DFT results

Formula	Symmetry	System	Method	Remark	Result
HfZrO4	Pc	Al on Hf's site next to N on O's site, polar orthorhombic phase, Hf and Zr in alternate (001) planes, charge +3, spin 1/2, on the O site with 2 Hf and 1 Zr at a mean 2.11 Å, about C1 symmetry, nucleus: Zr with 7 O at 2.05 to 2.32 Å, 3.11 Å from the atom with the most spin	DD-PBE0 on HSE06 geometries	-	quadrupole coupling eQVzz/h of ⁹¹Zr -24.3 MHz; net spin on the atom (in its Voronoi cell) 0.011 electrons
a-InGaO (In:Ga = 3:1)	-	O atom (bonded to 2 In and 1 Ga; 3.99 Å from the defect) at interstitial H (charge -1; as a hydroxyl; nearest metals In at 2.5 Å, Ga at 2.7 Å, In at 2.8 Å, In at 2.8 Å and In at 3.1 Å)	r²SCAN	such values missed their lab check; a learned potential made the glass; metals trap two of the electrons, and in HSE06 such forms are almost never as stable as charge +1	quadrupole coupling C_Q of ¹⁷O 4.37 MHz; field-gradient asymmetry η 0.54
an N vacancy near the interface of Al2O3 on Al0.25Ga0.75N(0001)	-	6.1 Å into the Al0.25Ga0.75N from interface 2, the N face, (000-1), of Al0.25Ga0.75N against Al2O3, at a site bonded to 4 Ga	TASK	one site in one model; a metastable level in HSE06; the same calculation in HSE06 missed its lab check	transition level above valence band of Al0.25Ga0.75N (+2/+1) 0.41 eV; transition level above valence band of Al0.25Ga0.75N (+1/0) 2.92 eV; transition level above valence band of Al0.25Ga0.75N (0/-1) 2.93 eV
a-InGaZnO (In:Ga:Zn = 2:1:2)	-	O atom (bonded to 1 In and 3 Zn; 2.78 Å from the defect) at an O vacancy holding one H (charge +1; as H on metal; the missing O was bonded to 1 Ga and 3 Zn; nearest metals Zn at 2.0 Å, Zn at 2.2 Å, Ga at 2.3 Å, Zn at 2.7 Å and Zn at 3.3 Å)	r²SCAN	not checked against measurements; a learned potential made the glass; without the cell's charged background, about 0.2 eV higher per unit of positive charge; with the core hole its sign may differ	initial-state O 1s binding-energy shift (relative to its element's mean in the defect-free film) 0.11 eV; initial-state O 1s binding-energy shift (relative to the same atom without the defect) -0.07 eV
monoclinic hafnium oxide	-	Al–Al defect pair (Al(Hf)–Al(Hf)), total magnetic moment 1 μB for q = +1 and 0 μB for q = 0	HSE06	the same atoms are lower as another defect; such values missed their lab check	effective phonon energy (charge +1, along the +1/0 configuration coordinate) 29 meV; relaxation energy (charge 0, from the geometry of charge +1) 1.49 eV; Huang Rhys factor (charge 0, from the geometry of charge +1) 45; effective phonon energy (charge 0, along the +1/0 configuration coordinate) 29 meV; emission width at 0 K (electron capture at charge +1) 0.57 eV
cleavage of the Si–Si bond in the Si cluster model Si(OH)3-SiH2SiH3 by aqueous OH⁻	-	associative attack at 1 molar etchant, with 3 more water molecules included explicitly	ωB97M-V/SMD//B3LYP-D4	this method missed its lab check	electronic energy of the product complex relative to the separated reactants -185.5 kJ/mol
CaF2 (calcium fluoride)	Fm-3m	Na–Y defect pair (Na(Ca)–Y(Ca)), ground-state structure at each charge state q	HSE06	the supercell may bias an open shell's anisotropy; not checked against measurements	lowest principal value of the elastic dipole (positive if it expands the crystal) (charge +1, Fermi level at the valence band top) -1.8 eV; middle principal value of the elastic dipole (positive if it expands the crystal) (charge +1, Fermi level at the valence band top) 2.5 eV; highest principal value of the elastic dipole (positive if it expands the crystal) (charge +1, Fermi level at the valence band top) 3.1 eV
Ti (titanium)	P63/mmc	isolated 3.01 nm thick (0001) slab, 13-layer slab	r²SCAN	magnetic here, unlike the bulk, perhaps spuriously; functionals differ widely on its moments	density of states at the Fermi level 0.798 states/(eV atom)
α-quartz silica	-	Hf–F defect pair (Hf(Si)–F(i)), net magnetization 0 μB (q = +1), 1 μB (q = 0), metastable geometry for q = +1	HISS	the same atoms are lower as another defect; a lower electronic state was found; such values missed their lab check	relaxation energy (charge +1, from the geometry of charge 0) 2.54 eV; relaxation energy (charge 0, from the geometry of charge +1) 5.23 eV
Si(CH3)2(NH2)-NHSiH3 + HF2⁻ + NH4⁺ reaction (aqueous, Si-N cleavage, SiCN cluster model)	-	with 3 extra water molecules treated explicitly, 1 mol L⁻¹ preassembled etchant, via an associative pathway	ωB97M-V/C-PCM//B3LYP-D4	this method missed its lab check	Gibbs energy of the reactant complex relative to the separated reactants (25 °C) 23.6 kJ/mol; Gibbs energy of the first transition state relative to the separated reactants (Si-F forms, 25 °C) 41.4 kJ/mol; Gibbs energy of the first intermediate relative to the separated reactants (adduct, 25 °C) -7.9 kJ/mol; Gibbs energy of the second intermediate relative to the separated reactants (adduct, 25 °C) 29.9 kJ/mol; Gibbs energy of the third transition state relative to the separated reactants (Si-N breaks, 25 °C) 27.8 kJ/mol; Gibbs energy of the product complex relative to the separated reactants (25 °C) -10.6 kJ/mol
a-InGaZnO (In:Ga:Zn = 1:3:2)	-	O atom (bonded to 3 Ga; 2.95 Å from the defect) at an O vacancy holding one H (charge +1; as H on metal; the missing O was bonded to 3 Ga; nearest metals Ga at 1.8 Å, Ga at 1.8 Å, Ga at 3.3 Å, Ga at 3.4 Å and Ga at 3.4 Å)	r²SCAN	such values missed their lab check; a learned potential made the glass	quadrupole coupling C_Q of ¹⁷O 5.41 MHz; field-gradient asymmetry η 0.33
w-aluminum nitride	-	Hf–H defect pair (Hf(Al)–H(i)), charge +1, spin 1/2, about Cs symmetry, nucleus: N with 4 Al at 1.90 to 1.92 Å and 1 H at 2.05 Å, 2.05 Å from the atom with the most spin, mean of 2 alike	HSE06	this charge is never the stable one	net p spin on the atom (in its PAW sphere) 0.058 electrons
diamond cubic silicon	Fd-3m	Mg at an interstitial site, charge +1, spin 1/2, about Td symmetry, nucleus: Si with 4 Si at 2.35 to 2.36 Å, 9.74 Å from the atom with the most spin, mean of 12 alike	HSE06	probably depends on the cell's size; sensitive to the k-mesh; the isotropic part lacks core polarization	principal ²⁹Si hyperfine value (smallest in size) -3.57 MHz; principal ²⁹Si hyperfine value (middle in size) -3.78 MHz; principal ²⁹Si hyperfine value (largest in size) -4.44 MHz
ordered GeSe0.75S0.25	P-1	Ir incorporated on the Ge sublattice, ordered alloy, host site 2i (neighbors: 1 × S, 2 × Se, ⟨d⟩ = 2.53 Å)	DD-RSH-CAM	a charge may not be stable	zero phonon line (electron capture at charge +1) 0.76 eV; relaxation energy (electron capture at charge +1) 0.27 eV; mean phonon energy (electron capture at charge +1) 23 meV; lower bound on the Huang Rhys factor (electron capture at charge +1) 12.2; classical barrier to nonradiative capture (electron capture at charge +1) 0.21 eV; emission peak if radiative (electron capture at charge +1) 0.48 eV
the aqueous oxidation of the Si-C bond of SiF3-CH2SiH3 (a cluster model of SiC or SiCO) by H2O2 with F⁻	-	3 further explicit waters, etchant at 1 mol/L, its parts already together, multistep oxidation	LC-ωPBE-D3(BJ)/SMD//B3LYP-D4	this method missed its lab check	Gibbs energy of the reactant complex relative to the separated reactants (25 °C) 28.8 kJ/mol; Gibbs energy of the first intermediate relative to the separated reactants (adduct, 25 °C) -16.0 kJ/mol; Gibbs energy of the second intermediate relative to the separated reactants (adduct, 25 °C) 53.6 kJ/mol; Gibbs energy of the third transition state relative to the separated reactants (C-O forms, Si-C breaks and O-O breaks, 25 °C) 123.0 kJ/mol; Gibbs energy of the product complex relative to the separated reactants (25 °C) -319.6 kJ/mol
clean Rh(111)	-	band of the C-H stretch of CH bonded to two C and Co (5 modes per cell) at the reacting site after the step CoCp(CO)2 → Co(C5H5)(CO)* + CO*, computational cell 1.0 nm² in area	PBEsol	not checked against measurements; the product may have lower forms	infrared intensity (per cell, field normal to the surface) 0.2 km/mol
Al-Nb co-doped m-HfO2 (P21/c), 6.25 cat% Al and 6.25 cat% Nb	-	lattice-matched to the polar phase's (001) plane under -2% biaxial strain, own minimum-energy orientation, cation disorder from a single Hf28Al2Nb2O64 SQS	LDA	not checked against measurements	energy relative to the polar Pca21 film -45.4 meV per formula unit
a-GaZnO (Ga:Zn = 5:1)	-	O atom (bonded to 2 Ga and 1 Zn; 3.86 Å from the defect) at an O vacancy with one H 3.9 Å away (charge +1; as H on metal; the missing O was bonded to 3 Ga; the metals nearest to the vacant site are Ga at 1.8 Å, Ga at 2.1 Å, Ga at 2.4 Å, Ga at 2.9 Å and Ga at 3.2 Å)	r²SCAN	such values missed their lab check; a learned potential made the glass; the sign means little, as η is near 1	quadrupole coupling C_Q of ¹⁷O -5.14 MHz; field-gradient asymmetry η 0.98
amorphous InGaZnO4 (a-InGaZnO4)	-	Zn atom (bonded to 4 O; 3.96 Å from the defect) at an O vacancy with one H 2.2 Å away (charge -1; as H on metal; the missing O was bonded to 1 Ga and 2 Zn; the metals nearest to the vacant site are Zn at 1.6 Å, Ga at 1.7 Å, Zn at 1.7 Å, Zn at 2.7 Å and Zn at 3.3 Å)	r²SCAN	not checked against measurements; a learned potential made the glass; it may ionize in a larger cell; metals trap two of the electrons, and in HSE06 such forms are almost never as stable as charge +1; without the cell's charged background, about 0.2 eV higher per unit of positive charge; with the core hole its sign may differ	initial-state Zn 1s binding-energy shift (relative to its element's mean in the defect-free film) -0.48 eV; initial-state Zn 1s binding-energy shift (relative to the same atom without the defect) -0.12 eV
a-GaZnO (Ga:Zn = 2:1)	-	Zn atom (bonded to 5 O; to 4 O without the defect; 2.62 Å from the defect) (the higher in shift of 2 such) at interstitial H (charge +1; as a hydroxyl; nearest metals Ga at 2.3 Å, Zn at 2.6 Å, Zn at 2.6 Å, Ga at 3.0 Å and Zn at 3.3 Å)	r²SCAN	not checked against measurements; a learned potential made the glass; without the cell's charged background, about 0.2 eV higher per unit of positive charge; with the core hole its sign may differ	initial-state Zn 1s binding-energy shift (relative to its element's mean in the defect-free film) 0.63 eV; initial-state Zn 1s binding-energy shift (relative to the same atom without the defect) 0.09 eV
one Ar atom on free-standing monolayer 1H-MoS2 with a vacancy of one Mo and three of its S neighbours (cut from the upper face)	-	TS geometry for crossing the membrane	RPBE-D3(0) on r²SCAN+rVV10 geometries	the defect has reconstructed, with an atom moved to another site	size of the largest atomic moment that opposes the main one (in its PAW sphere) 0.33 μB; size of the largest atomic moment (in its PAW sphere) 0.33 μB
intact Al-O bond near the Al2O3/4H-SiC interface on the (0001) face	-	1.3 Å into the amorphous Al2O3 from interface 1, the Si face, (0001), of 4H-SiC against Al2O3, total charge 0, reaction: among the atoms of Al-O + HF, a step that breaks O-H and forms O-H	HSE06	one path at one site in one model; a more direct path may be much lower; not checked against measurements	forward barrier 1.09 eV; reverse barrier 0.70 eV
Si-N bond breaking by H2O (H3PO4-assisted, aqueous, Si3N4 cluster model SiF3-NHSi(OH)3)	-	associative attack at 1 molar etchant, with 3 more water molecules included explicitly	r²SCAN-D4/SMD//B3LYP-D4	this method missed its lab check	Gibbs energy of the third intermediate relative to the separated reactants (adduct, 25 °C) -41.1 kJ/mol; Gibbs energy of the fourth intermediate relative to the separated reactants (adduct, 25 °C) -32.7 kJ/mol; Gibbs energy of the fifth intermediate relative to the separated reactants (adduct, 25 °C) 8.4 kJ/mol; Gibbs energy of the sixth transition state relative to the separated reactants (Si-O breaks, 25 °C) 16.3 kJ/mol; Gibbs energy of the sixth intermediate relative to the separated reactants (adduct, 25 °C) -21.6 kJ/mol; Gibbs energy of the seventh transition state relative to the separated reactants (Si-N breaks, 25 °C) -14.2 kJ/mol
hydrogen interstitial (H_i) in amorphous In-Sb oxide with In:Sb = 5:1	-	-	r²SCAN	a learned potential made the glass; not checked against measurements; the RPA puts such levels lower in energy; some of its traps are shallow in r2SCAN, and may ionise in a larger cell	standard deviation over sites of the transition level (+1/-1) 0.11 eV; standard deviation over sites of the transition level (+1/-1, after any downhill hop at each charge) 0.14 eV